Q: What does DFT-r2SCAN give for Ga2BaO4 (space group #40) (temperature: 300)?
A: The share of the heat-carrying phonons' scattering that is by four-phonon collisions at 300 K by the Boltzmann equation in r2SCAN is 26 % and the free path beyond which half of the heat is carried at 300 K by the Boltzmann equation in r2SCAN is 2.5 nm.

Q: What does DFT-r2SCAN give for PbSrGeSe4 (space group #40) (temperature: 300)?
A: The share of the heat-carrying phonons' scattering that is by four-phonon collisions at 300 K by the Boltzmann equation in r2SCAN is 21 % and the free path beyond which half of the heat is carried at 300 K by the Boltzmann equation in r2SCAN is 2.1 nm.

Q: What does DFT-r2SCAN give for Ba2CN2Br2 (space group #12) (temperature: 300)?
A: The share of the heat-carrying phonons' scattering that is by four-phonon collisions at 300 K by the Boltzmann equation in r2SCAN is 17 % and the free path beyond which half of the heat is carried at 300 K by the Boltzmann equation in r2SCAN is 20.1 nm.

Q: What does DFT-r2SCAN give for BiSbO3 (space group #14) (temperature: 300)?
A: The share of the heat-carrying phonons' scattering that is by four-phonon collisions at 300 K by the Boltzmann equation in r2SCAN is 12 % and the free path beyond which half of the heat is carried at 300 K by the Boltzmann equation in r2SCAN is 13.2 nm.

Q: What does DFT-r2SCAN give for SrCo2PtO6 (space group C2/m) (temperature: 300)?
A: The share of the heat-carrying phonons' scattering that is by four-phonon collisions at 300 K by the Boltzmann equation in r2SCAN is 5 % and the free path beyond which half of the heat is carried at 300 K by the Boltzmann equation in r2SCAN is 41.7 nm.

Q: What does DFT-r2SCAN give for marcasite-type OsP2 (temperature: 300, grain: 50)?
A: The share of the heat-carrying phonons' scattering that is by four-phonon collisions at 300 K by the Boltzmann equation in r2SCAN is 1 %, the free path beyond which half of the heat is carried at 300 K by the Boltzmann equation in r2SCAN is 172.8 nm and the share of the lattice thermal conductivity in r2SCAN at 300 K that is left in grains of 50 nm is 32 %.

Q: What does DFT-r2SCAN give for Si3P2 (space group #12) (temperature: 300)?
A: The share of the heat-carrying phonons' scattering that is by four-phonon collisions at 300 K by the Boltzmann equation in r2SCAN is 5 % and the free path beyond which half of the heat is carried at 300 K by the Boltzmann equation in r2SCAN is 283.4 nm.

Q: What does DFT-r2SCAN give for In7GeIrO8 (space group #216)?
A: The share of the heat-carrying phonons' scattering that is by four-phonon collisions at 300 K by the Boltzmann equation in r2SCAN is 11 %.

Task: estimate the DFT-r2SCAN result for TlCa6Cl13 (space group R-3) (temperature: 300).
Answer: share of the heat-carrying phonons' scattering that is by four-phonon collisions at 300 K by the Boltzmann equation in r2SCAN 17 % and free path beyond which half of the heat is carried at 300 K by the Boltzmann equation in r2SCAN 5.7 nm

Task: estimate the DFT-r2SCAN result for LaAsO4 (space group I41/a) (temperature: 300).
Answer: share of the heat-carrying phonons' scattering that is by four-phonon collisions at 300 K by the Boltzmann equation in r2SCAN 4 % and free path beyond which half of the heat is carried at 300 K by the Boltzmann equation in r2SCAN 29.5 nm

Q: What does DFT-r2SCAN give for Th2CuPN2 (space group #194) (temperature: 300)?
A: The share of the heat-carrying phonons' scattering that is by four-phonon collisions at 300 K by the Boltzmann equation in r2SCAN is 6 % and the free path beyond which half of the heat is carried at 300 K by the Boltzmann equation in r2SCAN is 45.8 nm.

Q: What does DFT-r2SCAN give for SnO2 (space group #87) (temperature: 300)?
A: The share of the heat-carrying phonons' scattering that is by four-phonon collisions at 300 K by the Boltzmann equation in r2SCAN is 4 % and the free path beyond which half of the heat is carried at 300 K by the Boltzmann equation in r2SCAN is 115.1 nm.

Task: estimate the r2SCAN+U result for NiSrF6 (space group #148) (temperature: 300).
Answer: share of the heat-carrying phonons' scattering that is by four-phonon collisions at 300 K by the Boltzmann equation in r2SCAN 23 % and free path beyond which half of the heat is carried at 300 K by the Boltzmann equation in r2SCAN 6.3 nm

Task: estimate the r2SCAN+rVV10 result for ZnK4P2 (space group #166).
Answer: share of the heat-carrying phonons' scattering that is by four-phonon collisions at 300 K by the Boltzmann equation in r2SCAN 9 % and lattice thermal conductivity in its best direction at 300 K by the Boltzmann equation in r2SCAN 1.69 W/(m K)

Q: What does DFT-r2SCAN give for CuKO2 (space group #63) (temperature: 300)?
A: The share of the heat-carrying phonons' scattering that is by four-phonon collisions at 300 K by the Boltzmann equation in r2SCAN is 16 % and the free path beyond which half of the heat is carried at 300 K by the Boltzmann equation in r2SCAN is 8.0 nm.

Task: estimate the r2SCAN+rVV10 result for LaSe2 (space group #14).
Answer: share of the heat-carrying phonons' scattering that is by four-phonon collisions at 300 K by the Boltzmann equation in r2SCAN 6 % and lattice thermal conductivity in its best direction at 300 K by the Boltzmann equation in r2SCAN 2.71 W/(m K)

Task: estimate the DFT-r2SCAN result for matlockite-type BaIF (temperature: 300).
Answer: share of the heat-carrying phonons' scattering that is by four-phonon collisions at 300 K by the Boltzmann equation in r2SCAN 16 % and free path beyond which half of the heat is carried at 300 K by the Boltzmann equation in r2SCAN 7.7 nm

Task: estimate the DFT-r2SCAN result for PtO2 (space group Pnma) (temperature: 300).
Answer: share of the heat-carrying phonons' scattering that is by four-phonon collisions at 300 K by the Boltzmann equation in r2SCAN 3 % and free path beyond which half of the heat is carried at 300 K by the Boltzmann equation in r2SCAN 278.6 nm

Q: What does DFT-r2SCAN give for BiAgSbAs5P8 (space group #62) (temperature: 300)?
A: The share of the heat-carrying phonons' scattering that is by four-phonon collisions at 300 K by the Boltzmann equation in r2SCAN is 16 % and the free path beyond which half of the heat is carried at 300 K by the Boltzmann equation in r2SCAN is 4.1 nm.

Task: estimate the r2SCAN+rVV10 result for Tl2Cu2HfSe4 (space group C2/m) (temperature: 300).
Answer: share of the heat-carrying phonons' scattering that is by four-phonon collisions at 300 K by the Boltzmann equation in r2SCAN 17 % and free path beyond which half of the heat is carried at 300 K by the Boltzmann equation in r2SCAN 14.4 nm

Task: estimate the r2SCAN+rVV10 result for Cu2Mg2Ca3As4 (space group #164) (temperature: 300).
Answer: share of the heat-carrying phonons' scattering that is by four-phonon collisions at 300 K by the Boltzmann equation in r2SCAN 6 % and free path beyond which half of the heat is carried at 300 K by the Boltzmann equation in r2SCAN 25.4 nm

Task: estimate the DFT-r2SCAN result for Rh2S3 (space group #167) (temperature: 300).
Answer: share of the heat-carrying phonons' scattering that is by four-phonon collisions at 300 K by the Boltzmann equation in r2SCAN 2 % and free path beyond which half of the heat is carried at 300 K by the Boltzmann equation in r2SCAN 124.5 nm

Task: estimate the DFT-r2SCAN result for TaAl2RbO6 (space group #148) (temperature: 300).
Answer: share of the heat-carrying phonons' scattering that is by four-phonon collisions at 300 K by the Boltzmann equation in r2SCAN 8 % and free path beyond which half of the heat is carried at 300 K by the Boltzmann equation in r2SCAN 17.9 nm

Task: estimate the DFT-r2SCAN result for ScSbO4 (space group #65) (temperature: 300).
Answer: share of the heat-carrying phonons' scattering that is by four-phonon collisions at 300 K by the Boltzmann equation in r2SCAN 4 % and free path beyond which half of the heat is carried at 300 K by the Boltzmann equation in r2SCAN 63.5 nm

Q: What does r2SCAN+rVV10 give for ZnRaAsF (space group #129) (temperature: 300)?
A: The share of the heat-carrying phonons' scattering that is by four-phonon collisions at 300 K by the Boltzmann equation in r2SCAN is 8 % and the free path beyond which half of the heat is carried at 300 K by the Boltzmann equation in r2SCAN is 23.8 nm.

Task: estimate the r2SCAN+rVV10 result for Zn2SrAs2 (space group #164) (temperature: 300, grain: 50).
Answer: share of the heat-carrying phonons' scattering that is by four-phonon collisions at 300 K by the Boltzmann equation in r2SCAN 7 %, free path beyond which half of the heat is carried at 300 K by the Boltzmann equation in r2SCAN 49.7 nm and share of the lattice thermal conductivity in r2SCAN with dispersion forces at 300 K that is left in grains of 50 nm 53 %